DFT results

| Formula | Symmetry | Theory | Remark | Result |
|---|---|---|---|---|
| TaNbN2 | P-3m1 | DFT-PBE | - | volume 10.9 Å³/atom |
| ordered WSi₁.₅Ge₀.₅ | Amm2, no. 38 | DFT-PBEsol | - | density of states within about 0.2 eV of the Fermi level 0.116 states/eV per atom |
| SnGeSi₄O₁₂ | C222, no. 21 | optB86b-vdW | doubtful | hole mass (harmonic mean over directions) 2.362 m_e |
| TaNbC2 | P4/mmm | DFT-PBEsol | - | density of states within about 0.2 eV of the Fermi level 0.335 states/eV per atom; mean Fermi velocity 8.669 10⁵ m/s; shear modulus (Hill average) 242.8 GPa; Young's modulus (Hill average) 586.2 GPa; elastic constant C11 637.9 GPa; elastic constant C12 249.0 GPa |